Calculated properties

1. CrNi5Cu2 in I4/mmm: DFT-r2SCAN electronic DOS in a window of about ±0.2 eV centered on the Fermi energy 0.816 states/eV per atom, spin polarisation in the vicinity of the Fermi level -14.07 %, Voigt–Reuss–Hill shear modulus 91.47 GPa, VRH-averaged elastic modulus E 237.2 GPa, C11 265.9 GPa, C12 160.2 GPa
2. Ru3Pt2Ag in Cm: GAM electronic DOS in a window of about ±0.2 eV centered on the Fermi energy 1.201 states/eV per atom